Calculated properties

According to r2SCAN+rVV10, RhOCl (space group Pmmn) (orbitals: Cl O Rh) has a contribution of rhodium d orbitals to the bottom of the conduction band of an isolated single layer of 71 %.